Relaxed structures from a DFT study of a Si vacancy near the interface of SiO2 on Si(111)

They can include metastable forms and reference structures, such as a clean host or a free molecule. Learned potentials proposed many of the starting structures, and made any amorphous part.

A periodic cell (H6O85Si181, charge -1, net moment 1 μB), relaxed in r2SCAN:
272
Lattice="11.5491 0 0 0 13.3358 0 -0.2515 0.7446 30.4363" pbc="T T T"
H 1.851 11.423 0.17
Si 9.549 3.707 0.547
Si 7.6 0.242 0.654
Si 0.123 0.323 0.692
Si 1.955 3.534 0.706
Si 5.579 10.431 0.725
Si 9.598 10.362 0.699
Si 3.504 0.429 0.754
Si 5.674 3.694 0.784
Si 0.065 7.04 0.759
Si 3.728 7.072 0.762
Si 7.616 6.948 0.85
Si 7.643 2.527 1.356
Si 11.461 2.561 1.378
Si 7.584 9.255 1.35
Si 9.629 12.593 1.431
Si 1.901 5.791 1.467
Si 9.625 5.903 1.466
Si 1.837 10.754 1.494
Si 5.56 12.645 1.452
Si 5.649 5.912 1.567
Si 3.72 9.288 1.613
Si 11.51 9.275 1.576
Si 3.834 2.55 1.671
Si 1.843 12.181 3.564
Si 7.637 2.429 3.748
Si 11.479 2.436 3.743
Si 1.871 5.751 3.832
Si 9.582 5.753 3.818
Si 7.612 9.129 3.752
Si 9.561 12.445 3.786
Si 5.662 12.462 3.806
Si 5.682 5.77 3.895
Si 3.816 9.082 3.933
Si 11.424 9.073 3.903
Si 3.77 2.431 3.954
Si 1.824 1.168 4.422
Si 5.722 1.326 4.626
Si 9.556 1.331 4.565
Si 7.637 4.642 4.571
Si 11.497 4.634 4.61
Si 1.843 7.978 4.622
Si 9.497 7.969 4.617
Si 3.762 11.316 4.642
Si 7.612 11.348 4.56
Si 11.46 11.305 4.617
Si 3.762 4.655 4.693
Si 5.739 7.986 4.656
Si 1.833 1.251 6.851
Si 9.553 1.331 6.933
Si 7.638 4.664 6.938
Si 7.626 11.329 6.931
Si 5.72 1.324 6.974
Si 3.775 4.663 7.019
Si 11.487 4.653 6.959
Si 1.85 7.982 6.971
Si 5.721 8.001 7.002
Si 9.531 7.988 6.98
Si 3.77 11.334 6.992
Si 11.466 11.328 6.965
Si 3.769 0.224 7.748
Si 7.638 0.207 7.741
Si 11.46 0.208 7.746
Si 1.846 3.492 7.701
Si 9.552 3.55 7.73
Si 5.721 3.551 7.742
Si 1.834 10.208 7.747
Si 3.779 6.89 7.769
Si 7.623 6.872 7.788
Si 11.473 6.879 7.75
Si 5.707 10.23 7.761
Si 9.541 10.219 7.753
Si 1.851 3.527 10.07
Si 5.731 3.555 10.09
Si 9.554 3.56 10.083
Si -0.062 6.887 10.109
Si 3.782 6.886 10.114
Si 7.625 6.886 10.148
Si 1.831 10.202 10.099
Si 5.708 10.229 10.118
Si 9.552 10.225 10.12
Si 7.632 13.542 10.096
Si 11.457 13.547 10.112
Si 3.773 13.565 10.121
Si -0.087 2.441 10.871
Si 7.647 2.426 10.874
Si 3.797 2.473 10.872
Si 1.862 5.754 10.882
Si 5.69 5.761 10.913
Si 9.565 5.781 10.887
Si -0.09 9.098 10.935
Si 3.768 9.114 10.871
Si 7.632 9.122 10.918
Si 1.837 12.423 10.869
Si 5.705 12.449 10.913
Si 9.529 12.441 10.939
Si 7.664 2.427 13.225
Si -0.08 2.451 13.218
Si 3.814 2.507 13.223
Si 9.583 5.794 13.234
Si 3.765 9.117 13.211
Si 1.83 12.411 13.216
Si 1.878 5.769 13.254
Si 5.687 5.759 13.273
Si -0.099 9.095 13.315
Si 7.639 9.133 13.28
Si 5.706 12.455 13.284
Si 9.505 12.453 13.319
Si 1.886 1.336 13.84
Si 7.663 4.659 13.94
Si 5.714 1.371 14.013
Si -0.054 4.665 14.023
Si 1.867 7.992 14.04
Si 5.694 8.009 13.954
Si 3.767 11.325 14.014
Si 9.573 1.353 14.11
Si 9.511 7.978 14.133
Si 11.429 11.338 14.06
Si 3.767 4.691 14.182
Si 7.589 11.325 14.183
Si 1.927 1.321 16.125
Si 7.692 4.633 16.256
Si 5.692 8.017 16.273
Si 5.712 1.39 16.359
Si -0.021 4.686 16.373
Si 1.884 8.008 16.4
Si 3.738 11.319 16.362
Si 11.372 11.338 16.42
Si 9.605 1.383 16.508
Si 9.477 7.922 16.532
Si 3.771 4.71 16.635
Si 7.547 11.31 16.613
Si 3.797 13.558 17.029
Si 1.764 10.25 17.087
Si 0.067 13.597 17.07
Si 1.813 3.428 17.152
Si 5.798 3.618 17.167
Si 9.615 3.655 17.245
Si 7.449 6.766 17.167
Si -0.037 6.903 17.173
Si 7.604 13.626 17.173
Si 3.851 7.03 17.321
Si 5.551 10.134 17.279
Si 9.49 10.141 17.315
H 3.751 13.587 18.51
O 1.52 2.975 18.732
O 6.914 6.447 18.724
O 1.651 10.291 18.721
O 0.54 13.766 18.654
O 7.413 0.53 18.798
O 6.134 3.853 18.778
O 9.728 3.891 18.887
O 4.131 7.428 18.928
O 5.23 9.84 18.896
O 9.557 9.935 18.967
Si 0.149 6.818 19.505
Si 1.191 1.615 19.552
Si 6.556 5.153 19.664
H 1.179 5.836 19.915
Si 4.526 8.72 19.867
O 10.223 6.281 20.027
O 0.578 8.286 20.111
O 7.966 11.665 20.07
Si 9.517 4.817 20.214
Si 1.599 9.557 20.15
Si 8.022 13.273 20.157
O 2.534 1.077 20.271
O 9.538 13.778 20.342
Si 8.896 10.38 20.376
O 7.923 4.879 20.483
O 3.124 9.18 20.534
O 0.118 1.907 20.718
O 5.304 5.369 20.68
O 7.978 9.242 21.056
O 5.52 8.505 21.152
O 1.097 10.655 21.215
Si 10.626 0.9 21.439
O 10.035 10.744 21.442
O 7.2 13.785 21.415
O 4.772 1.4 21.531
O 10.166 4.179 21.529
Si 3.173 1.468 21.694
Si -0.127 11.302 22.027
O -0.153 12.916 21.955
O 2.719 2.971 22.11
Si 6.704 9.181 22.058
Si 5.178 5.527 22.289
Si 6.032 0.892 22.395
O 9.982 1.793 22.635
O 1.379 6.902 22.609
O 6.32 10.659 22.602
O 6.622 6.122 22.68
O 3.928 6.466 22.752
Si 10.432 3.348 22.876
O 2.662 13.785 22.852
H 0.622 7.342 23.001
O 5.1 4.127 23.094
O 0.426 3.37 23.256
O 5.573 13.007 23.318
O 6.608 2.039 23.357
Si 1.996 3.393 23.508
O 7.088 8.432 23.462
Si 2.543 6.376 23.613
O 0.007 10.844 23.555
Si 6.05 11.591 23.897
O 2.411 4.834 24.034
Si 7.013 6.915 24.019
Si 5.997 3.293 24.149
O 9.706 4.043 24.125
Si 2.296 0.728 24.418
O 2.402 2.321 24.645
O 8.425 6.359 24.614
O 0.771 13.64 24.682
O 7.233 4.091 24.778
O 4.833 11.057 24.807
O 2.309 10.91 24.932
O 7.343 11.782 24.866
H 9.883 13.105 24.851
O 2.389 7.154 25.033
Si 0.729 10.606 24.971
Si 8.649 4.796 25.059
O 5.793 6.643 25.073
O 0.607 9.041 25.301
O 5.055 2.854 25.379
O 3.332 13.264 25.362
Si 3.558 11.676 25.59
Si 11.118 13.098 25.631
O 0.027 11.584 26.047
Si 1.497 7.963 26.114
Si 7.549 12.048 26.46
O 9.092 4.704 26.607
Si 5.758 6.288 26.665
O 7.527 13.623 26.808
O 10.932 0.683 26.93
Si 5.097 3.281 26.943
O 8.953 11.382 26.917
O 5.847 4.72 27.027
O 0.371 7.177 26.996
O 7.077 7.047 27.16
O 2.52 8.629 27.176
O 3.761 11.449 27.178
O 4.393 6.803 27.332
O 6.369 11.358 27.291
O 3.635 3.414 27.576
O 1.559 1.897 27.785
O 5.877 2.137 27.76
O 8.428 2.495 27.82
O 10.894 3.188 27.82
O 10.64 9.433 27.756
Si 9.394 3.77 27.902
Si 7.287 1.39 27.973
Si -0.02 1.708 28.021
Si 3.806 8.13 28.029
O 4.963 9.248 27.953
Si 5.032 10.861 28.008
O 9.495 7.112 28.124
Si 10.928 7.859 28.095
Si 9.323 10.329 28.091
O 8.077 9.292 28.207
Si 7.988 7.681 28.3
Si 2.656 2.715 28.65
O 9.197 4.526 29.32
O 7.33 0.732 29.442
O 11.218 1.089 29.471
O 1.946 3.896 29.532
O 3.404 7.828 29.548
O 9.499 11.118 29.481
O 5.027 11.324 29.537
O 3.425 1.631 29.573
O 0.037 7.748 29.555
H 5.287 4.46 29.736
O 7.277 7.302 29.68

A periodic cell (H6O85Si181, charge -1, net moment 1 μB), relaxed in r2SCAN:
272
Lattice="11.5491 0 0 0 13.3358 0 -0.2515 0.7446 30.4363" pbc="T T T"
Si 9.522 3.756 0.538
Si 7.625 0.268 0.67
Si 1.95 3.55 0.717
Si 5.594 10.43 0.713
Si 9.603 10.36 0.687
Si 11.498 0.399 0.81
Si 5.716 3.757 0.763
Si 0.065 7.056 0.756
Si 3.734 7.079 0.761
Si 3.748 0.524 0.871
Si 7.624 6.979 0.852
Si 1.852 10.682 1.22
Si 7.647 2.553 1.37
Si 11.423 2.65 1.397
Si 7.592 9.276 1.363
Si 1.899 5.811 1.48
Si 9.622 5.934 1.475
Si 5.654 12.617 1.518
Si 9.572 12.562 1.508
Si 5.661 5.953 1.579
Si 3.731 9.299 1.595
Si 11.511 9.289 1.568
Si 3.878 2.672 1.694
Si 1.859 12.965 2.069
Si 7.634 2.451 3.761
Si 11.471 2.48 3.753
Si 1.867 5.78 3.844
Si 9.58 5.793 3.827
Si 7.609 9.164 3.768
Si 5.677 5.817 3.906
Si 3.77 9.175 3.93
Si 11.449 9.178 3.913
Si 9.634 12.434 3.865
Si 5.612 12.456 3.876
Si 3.771 2.472 3.966
Si 1.83 1.116 4.212
Si 5.718 1.343 4.626
Si 9.56 1.345 4.565
Si 7.635 4.675 4.573
Si 11.491 4.669 4.619
Si 1.833 8.012 4.61
Si 9.523 8.022 4.604
Si 5.705 8.05 4.645
Si 0.121 11.412 4.607
Si 3.612 11.401 4.647
Si 7.623 11.376 4.585
Si 3.764 4.694 4.701
Si 1.832 1.184 6.728
Si 9.558 1.331 6.931
Si 7.636 4.665 6.938
Si 7.625 11.322 6.949
Si 11.454 11.304 6.933
Si 5.714 1.323 6.973
Si 3.767 4.662 7.022
Si 11.488 4.652 6.963
Si 1.848 7.994 6.964
Si 5.713 8.007 6.994
Si 9.533 7.992 6.97
Si 3.774 11.313 6.978
Si 1.843 3.442 7.639
Si 3.759 0.207 7.717
Si 7.638 0.208 7.736
Si 5.717 3.55 7.737
Si 9.55 3.549 7.726
Si 11.475 6.881 7.745
Si 11.467 13.519 7.711
Si 3.77 6.892 7.764
Si 7.62 6.875 7.771
Si 1.828 10.214 7.752
Si 5.704 10.226 7.772
Si 9.544 10.212 7.761
Si 1.849 3.501 10.027
Si 5.728 3.549 10.085
Si 9.552 3.555 10.079
Si -0.064 6.882 10.104
Si 3.778 6.881 10.108
Si 7.622 6.883 10.136
Si 1.828 10.191 10.1
Si 5.709 10.218 10.125
Si 9.547 10.212 10.125
Si 7.63 13.537 10.09
Si 11.462 13.54 10.084
Si 3.764 13.558 10.096
Si -0.086 2.429 10.853
Si 7.645 2.421 10.869
Si 3.792 2.462 10.855
Si 1.859 5.733 10.857
Si 5.688 5.756 10.904
Si 9.562 5.777 10.881
Si 3.765 9.106 10.874
Si 7.631 9.112 10.926
Si 11.457 9.089 10.938
Si 1.834 12.415 10.859
Si 5.698 12.443 10.898
Si 9.533 12.435 10.923
Si -0.081 2.439 13.203
Si 7.662 2.418 13.22
Si 3.809 2.496 13.208
Si 1.875 5.751 13.235
Si 9.579 5.785 13.231
Si 3.763 9.104 13.213
Si 1.827 12.4 13.207
Si 5.685 5.748 13.266
Si -0.102 9.081 13.317
Si 7.636 9.117 13.285
Si 5.7 12.445 13.271
Si 9.505 12.443 13.306
Si 1.883 1.324 13.83
Si 7.66 4.648 13.938
Si 5.709 1.36 14.002
Si -0.056 4.652 14.012
Si 1.865 7.974 14.034
Si 5.691 7.995 13.958
Si 3.763 11.314 14.009
Si 9.573 1.341 14.1
Si 9.508 7.966 14.142
Si 11.426 11.325 14.053
Si 3.764 4.678 14.171
Si 7.585 11.315 14.168
Si 1.924 1.306 16.114
Si 5.708 1.375 16.348
Si 7.689 4.619 16.256
Si 5.689 7.997 16.277
Si -0.022 4.668 16.364
Si 1.882 7.99 16.396
Si 3.734 11.304 16.358
Si 11.368 11.322 16.414
Si 9.603 1.366 16.5
Si 9.472 7.906 16.543
Si 3.769 4.693 16.626
Si 7.54 11.294 16.599
Si 3.793 13.545 17.023
Si 1.812 3.41 17.145
Si 1.76 10.234 17.082
Si 0.066 13.579 17.061
Si 5.795 3.599 17.163
Si 9.614 3.637 17.237
Si 7.443 6.747 17.18
Si -0.038 6.884 17.169
Si 7.6 13.606 17.158
Si 3.847 7.01 17.321
Si 5.546 10.116 17.276
Si 9.482 10.133 17.314
H 3.744 13.582 18.504
O 0.546 13.745 18.645
O 1.526 2.955 18.727
O 6.905 6.419 18.737
O 1.651 10.278 18.718
O 7.403 0.499 18.785
O 6.127 3.827 18.778
O 9.732 3.873 18.88
O 4.127 7.403 18.931
O 5.227 9.818 18.895
O 9.539 9.952 18.97
Si 1.187 1.596 19.544
Si 0.143 6.803 19.5
Si 6.554 5.119 19.671
H 1.169 5.824 19.928
Si 4.522 8.699 19.866
O 10.213 6.268 20.018
O 0.568 8.275 20.1
Si 1.595 9.541 20.145
O 7.925 11.65 20.113
Si 9.52 4.799 20.206
Si 8.005 13.259 20.151
O 2.519 1.059 20.286
O 9.535 13.73 20.318
Si 8.88 10.374 20.385
O 7.926 4.844 20.484
O 3.12 9.163 20.531
O 0.099 1.891 20.697
O 5.308 5.316 20.704
O 7.981 9.217 21.062
O 5.517 8.478 21.151
O 1.088 10.637 21.212
Si 10.612 0.876 21.414
O 10.024 10.739 21.449
O 7.197 13.829 21.396
O 4.755 1.408 21.549
O 10.187 4.171 21.52
Si 3.155 1.468 21.705
Si -0.132 11.294 22.023
O -0.153 12.908 21.953
O 2.702 2.979 22.102
Si 6.704 9.146 22.06
Si 5.182 5.487 22.311
Si 6.025 0.893 22.391
O 9.942 1.77 22.596
O 1.42 7.007 22.603
O 6.321 10.621 22.614
O 6.633 6.069 22.698
O 3.942 6.443 22.765
Si 10.416 3.312 22.857
O 2.636 13.801 22.877
H 0.676 7.465 22.998
O 5.084 4.104 23.15
O 0.403 3.283 23.266
O 5.572 12.979 23.278
O 6.593 2.014 23.39
Si 1.972 3.392 23.497
O 7.089 8.39 23.46
Si 2.543 6.399 23.604
O 0.008 10.85 23.556
Si 6.052 11.578 23.886
O 2.324 4.859 23.991
Si 7.02 6.878 24.029
O 9.685 4.007 24.101
Si 5.993 3.265 24.194
Si 2.302 0.755 24.449
O 8.43 6.324 24.632
O 2.425 2.352 24.651
O 7.233 4.055 24.831
O 4.837 11.063 24.811
O 0.781 13.683 24.771
O 2.311 10.941 24.928
O 7.346 11.791 24.853
H 9.896 13.154 24.915
O 2.41 7.147 25.044
Si 0.737 10.612 24.966
Si 8.66 4.76 25.068
O 5.802 6.611 25.087
O 0.632 9.044 25.29
O 5.06 2.819 25.431
O 3.355 13.285 25.372
Si 3.567 11.692 25.591
Si 11.129 13.101 25.696
Si 1.513 7.967 26.113
O 0.029 11.573 26.055
Si 7.551 12.038 26.448
O 9.161 4.661 26.601
Si 5.761 6.268 26.68
O 7.526 13.609 26.822
O 8.958 11.373 26.9
Si 5.102 3.251 26.991
O 0.384 7.186 26.993
O 10.935 13.95 27.049
O 5.827 4.702 27.064
O 7.089 7.013 27.174
O 2.533 8.638 27.175
O 3.767 11.455 27.179
O 4.404 6.811 27.338
O 6.374 11.335 27.27
O 3.649 3.353 27.65
O 1.567 1.852 27.828
O 5.883 2.112 27.817
O 8.426 2.486 27.812
O 10.648 9.438 27.763
O 10.894 3.125 27.943
Si 9.406 3.746 27.922
Si 7.301 1.37 27.992
Si 3.809 8.132 28.037
O 4.961 9.257 27.993
Si 5.038 10.869 28.009
Si -0.002 1.651 28.12
O 9.508 7.11 28.119
Si 10.939 7.863 28.093
Si 9.324 10.329 28.082
O 8.083 9.285 28.189
Si 8 7.675 28.299
Si 2.651 2.666 28.709
O 9.162 4.541 29.311
O 7.374 0.722 29.465
O 3.391 7.809 29.547
O 9.48 11.133 29.467
O 5.06 11.372 29.527
O -0.222 1.03 29.594
O 1.942 3.867 29.558
O 0.046 7.746 29.553
O 3.357 1.56 29.671
H 5.32 4.515 29.716
O 7.291 7.315 29.686
H 1.61 11.836 30.212

A periodic cell (H6O85Si181), relaxed in r2SCAN:
272
Lattice="11.5491 0 0 0 13.3358 0 -0.2515 0.7446 30.4363" pbc="T T T"
H 1.831 11.418 0.214
Si 9.539 3.715 0.532
Si 7.599 0.265 0.634
Si 0.07 0.423 0.647
Si 3.552 0.505 0.719
Si 1.962 3.577 0.684
Si 0.063 7.034 0.747
Si 3.732 7.07 0.748
Si 9.606 10.346 0.685
Si 5.573 10.4 0.707
Si 5.684 3.708 0.767
Si 7.621 6.94 0.84
Si 7.645 2.536 1.361
Si 11.479 2.622 1.396
Si 7.591 9.25 1.353
Si 9.649 12.567 1.447
Si 1.904 5.812 1.474
Si 9.63 5.903 1.472
Si 1.834 10.716 1.523
Si 5.559 12.595 1.466
Si 5.653 5.919 1.57
Si 3.725 9.272 1.622
Si 11.502 9.257 1.588
Si 3.827 2.598 1.68
Si 1.838 12.156 3.609
Si 7.638 2.428 3.753
Si 11.485 2.434 3.761
Si 1.872 5.747 3.839
Si 9.582 5.747 3.823
Si 7.612 9.121 3.755
Si 9.568 12.442 3.805
Si 5.655 12.456 3.824
Si 5.682 5.762 3.897
Si 3.817 9.069 3.942
Si 11.418 9.059 3.916
Si 3.767 2.424 3.964
Si 1.825 1.157 4.441
Si 5.724 1.324 4.631
Si 9.557 1.331 4.573
Si 7.638 4.639 4.579
Si 11.498 4.635 4.622
Si 1.842 7.971 4.633
Si 9.492 7.96 4.63
Si 7.612 11.338 4.564
Si 11.452 11.287 4.644
Si 3.762 4.652 4.7
Si 5.74 7.977 4.665
Si 3.767 11.298 4.664
Si 1.834 1.248 6.867
Si 9.554 1.329 6.941
Si 7.638 4.659 6.946
Si 7.627 11.326 6.938
Si 5.72 1.321 6.981
Si 11.488 4.649 6.971
Si 3.775 4.659 7.027
Si 1.85 7.977 6.981
Si 5.722 7.996 7.011
Si 9.529 7.982 6.992
Si 3.771 11.328 7.01
Si 11.464 11.321 6.987
Si 7.638 0.204 7.746
Si 1.847 3.49 7.712
Si 5.721 3.547 7.749
Si 9.552 3.547 7.738
Si 3.771 0.22 7.758
Si 11.459 0.205 7.756
Si 3.779 6.885 7.777
Si 7.622 6.865 7.797
Si 11.473 6.875 7.76
Si 1.834 10.201 7.759
Si 5.709 10.225 7.769
Si 9.538 10.212 7.764
Si 1.851 3.523 10.08
Si 5.731 3.551 10.097
Si 9.554 3.556 10.09
Si -0.062 6.884 10.118
Si 3.782 6.882 10.121
Si 1.831 10.198 10.11
Si 5.71 10.226 10.126
Si 9.549 10.221 10.131
Si 7.632 13.539 10.102
Si 11.457 13.544 10.121
Si 3.773 13.562 10.13
Si 7.624 6.881 10.156
Si -0.087 2.438 10.878
Si 7.647 2.423 10.879
Si 3.797 2.47 10.879
Si 1.862 5.751 10.889
Si 5.689 5.757 10.919
Si 9.565 5.777 10.893
Si -0.09 9.095 10.942
Si 3.769 9.11 10.876
Si 7.631 9.118 10.926
Si 1.837 12.42 10.874
Si 5.705 12.445 10.919
Si 9.528 12.438 10.945
Si -0.08 2.448 13.224
Si 7.664 2.424 13.229
Si 3.814 2.505 13.229
Si 9.583 5.791 13.238
Si 3.765 9.114 13.216
Si 1.83 12.409 13.221
Si 1.877 5.766 13.26
Si 5.687 5.756 13.278
Si -0.099 9.093 13.321
Si 7.639 9.131 13.287
Si 5.706 12.452 13.29
Si 9.504 12.451 13.325
Si 1.885 1.333 13.844
Si 7.663 4.655 13.941
Si 5.714 1.368 14.016
Si -0.055 4.663 14.026
Si 1.867 7.99 14.043
Si 5.694 8.006 13.957
Si 3.766 11.322 14.017
Si 9.573 1.351 14.114
Si 9.511 7.975 14.135
Si 11.428 11.336 14.062
Si 3.766 4.689 14.188
Si 7.589 11.323 14.189
Si 1.927 1.319 16.129
Si 7.692 4.631 16.256
Si 5.692 8.016 16.274
Si 5.71 1.388 16.361
Si -0.021 4.686 16.375
Si 1.883 8.007 16.402
Si 3.737 11.317 16.364
Si 11.372 11.337 16.422
Si 9.604 1.382 16.511
Si 9.478 7.919 16.532
Si 3.77 4.708 16.638
Si 7.547 11.31 16.619
Si 3.796 13.555 17.031
Si 1.764 10.249 17.088
Si 0.065 13.596 17.071
Si 1.812 3.428 17.153
Si 5.798 3.616 17.166
Si 9.614 3.653 17.246
Si 7.45 6.765 17.164
Si -0.037 6.902 17.173
Si 7.603 13.626 17.175
Si 3.851 7.029 17.321
Si 5.552 10.134 17.279
Si 9.492 10.138 17.313
H 3.751 13.583 18.512
O 1.516 2.977 18.731
O 6.918 6.446 18.72
O 1.647 10.291 18.722
O 0.534 13.768 18.655
O 7.412 0.536 18.799
O 6.138 3.851 18.776
O 9.727 3.891 18.887
O 4.131 7.428 18.926
O 5.228 9.841 18.894
O 9.564 9.925 18.963
Si 0.149 6.817 19.506
Si 1.187 1.617 19.551
Si 6.558 5.152 19.659
H 1.18 5.834 19.912
Si 4.523 8.721 19.865
O 10.223 6.28 20.027
O 7.976 11.665 20.049
O 0.577 8.285 20.113
Si 9.516 4.818 20.214
Si 1.597 9.556 20.151
Si 8.024 13.271 20.153
O 2.533 1.079 20.266
O 9.535 13.786 20.345
Si 8.9 10.378 20.367
O 7.922 4.879 20.484
O 3.122 9.179 20.533
O 0.119 1.91 20.722
O 5.302 5.373 20.669
O 7.976 9.246 21.05
O 5.517 8.507 21.15
O 1.098 10.654 21.217
Si 10.627 0.902 21.441
O 10.034 10.744 21.438
O 7.198 13.76 21.418
O 4.774 1.396 21.524
O 10.164 4.18 21.531
Si 3.175 1.468 21.686
Si 6.702 9.188 22.049
Si -0.129 11.303 22.023
O -0.154 12.916 21.955
O 2.724 2.97 22.11
Si 5.176 5.533 22.275
Si 6.031 0.888 22.389
O 9.99 1.795 22.643
O 1.376 6.882 22.599
O 6.316 10.667 22.594
O 6.62 6.128 22.671
O 3.926 6.47 22.744
O 2.666 13.783 22.846
Si 10.438 3.351 22.875
H 0.601 7.299 22.983
O 5.099 4.13 23.079
O 6.613 2.041 23.342
O 0.431 3.382 23.257
O 5.568 13.015 23.329
Si 2.002 3.395 23.506
O 7.085 8.442 23.456
Si 2.542 6.372 23.604
O -0.001 10.848 23.554
Si 6.045 11.593 23.89
O 2.425 4.832 24.041
Si 7.012 6.925 24.006
Si 6.001 3.297 24.126
O 9.715 4.046 24.128
Si 2.296 0.728 24.408
O 2.402 2.319 24.645
O 8.423 6.367 24.605
O 0.769 13.643 24.672
O 7.232 4.096 24.763
O 4.833 11.056 24.808
H 9.875 13.106 24.843
O 2.305 10.903 24.93
O 7.34 11.778 24.863
Si 8.646 4.804 25.041
O 2.386 7.158 25.022
Si 0.724 10.606 24.965
O 5.794 6.652 25.064
O 0.596 9.044 25.306
O 5.062 2.858 25.364
O 3.324 13.262 25.362
Si 3.554 11.674 25.581
Si 11.117 13.097 25.612
O 0.025 11.589 26.044
Si 1.495 7.964 26.102
Si 7.547 12.045 26.452
O 9.07 4.713 26.599
Si 5.761 6.295 26.651
O 7.531 13.622 26.805
O 10.933 0.688 26.915
Si 5.11 3.293 26.92
O 8.952 11.382 26.915
O 5.861 4.727 27.019
O 0.374 7.173 26.991
O 7.074 7.062 27.154
O 2.517 8.626 27.171
O 3.758 11.448 27.173
O 4.394 6.797 27.328
O 6.372 11.362 27.297
O 3.646 3.435 27.56
O 1.56 1.914 27.775
O 5.881 2.149 27.752
O 8.439 2.491 27.831
O 10.895 3.21 27.794
O 10.643 9.434 27.756
Si 9.388 3.781 27.883
O 4.964 9.244 27.947
Si 7.287 1.395 27.957
Si -0.022 1.732 27.978
Si 3.806 8.126 28.015
Si 5.028 10.856 27.993
O 9.496 7.112 28.119
Si 10.93 7.857 28.083
Si 9.328 10.331 28.084
O 8.082 9.296 28.226
Si 7.99 7.684 28.293
Si 2.656 2.748 28.619
O 9.204 4.529 29.311
O 7.319 0.74 29.437
O 11.211 1.124 29.448
O 3.426 1.654 29.548
O 1.951 3.917 29.518
O 0.036 7.744 29.549
O 3.406 7.825 29.539
O 9.511 11.126 29.474
O 5.018 11.315 29.529
H 5.288 4.459 29.72
O 7.283 7.291 29.676
